Simulation summary

Crystal  System  Functional  Core-level C 1s binding energy (from the vacuum level, calibrated to one measured line) [eV]  Core-level C 1s binding-energy shift (relative to C bonded to 4 H in gaseous CH4) [eV]
gaseous formaldehyde (HCHO)  C atom (bonded to 2 H and O), isolated molecule  HSE06 ΔSCF on r2SCAN+rVV10 geometries  294.67  3.83